With r²SCAN, we obtain for monoclinic Ag$_{2}$CO$_{3}$ a shear elastic modulus of 17 GPa and a modulus of elasticity of 46 GPa.
Calculations on SrGa$_{2}$Te$_{4}$ in Cccm with r²SCAN (remark: no self-trapped carrier was found) yield a hole self-trapping energy of 0.00 eV.
With an estimate of Ce³⁺'s light (r2SCAN+U ΔSCF and a learned potential's force constants), we obtain for Ba$_{2}$SnS$_{4}$ in P2$_{1}$/c an estimated Stokes shift of the Ce³⁺ emission of 0.41 eV and an estimated PL linewidth of each Ce(III) doublet component at T = 300 K of 247 meV.
With the study of adsorption in BEEF-vdW (on RPBE's structures), we obtain for orthorhombic Cu$_{2}$GeSe$_{3}$(010) surface in Imm2 a BEEF-vdW ensemble spread of the H* binding energy of 0.24 eV.
With r2SCAN+rVV10, we obtain for Sc$_{5}$As$_{4}$Te(0001) surface in P6$_{3}$/mmc an E$_{surf}$ of 1.20 J m-2.
With an optimally tuned hybrid (PBE-based, with a spin-orbit correction), we obtain for Ba$_{3}$OSe$_{2}$ in C2/c a min. direct gap minus E$_{g}$ (optimally tuned hybrid DFT) of 0.05 eV.
With r²SCAN, we obtain for La$_{2}$Rh$_{3}$Ge(10$\bar{1}$1) surface in R$\bar{3}$m an E$_{surf}$ of 1.21 J m-2.
Calculations on Tb$_{2}$CuGe$_{4}$O$_{12}$ in P$\bar{1}$ with HSE (remark: 4f moments left out; the magnetic order is undecided) yield a magnetic moment per atom of 0.00 Bohr magnetons per atom.
Calculations on Ba17SrCr12S36 in C2 with HSE yield a ΔE$_{f}$ of -1.73 eV per atom.
Calculations on LuRh$_{7}$ in Fm$\bar{3}$m with r²SCAN yield a volume of 14.6 Å^3/atom.
Calculations on V$_{2}$Fe$_{3}$Pt$_{3}$(010) surface in Pmmm with r²SCAN yield an E$_{surf}$ of 2.43 J m-2.
Calculations on the (211) surface of La4Sb3 in I-43d with r2SCAN+rVV10 yield an E$_{surf}$ of 1.03 J m-2.
Calculations on Na2MnSe2 in Ibam with r²SCAN yield a ρ of 3.58 g/cm³, an energy above the convex hull of competing phases of -11 meV atom⁻¹ and an atomization energy per atom of 3.28 eV per atom.
Calculations on rhombohedral strontium cadmium oxide (SrCdO2) in R-3m with r2SCAN+rVV10 yield a volume of 14.7 Å^3/atom.
Calculations on the (110) surface of Pd4S in P-421c with r²SCAN yield an E$_{surf}$ of 1.24 J m-2.
With HSE06, as a correction to r2SCAN+rVV10, we obtain for LuBi$_{2}$O$_{4}$Cl(001) surface in P4/mmm a HSE06 ionization potential of 7.32 eV and an electron affinity (EA) from the HSE06 hybrid functional of 4.85 eV.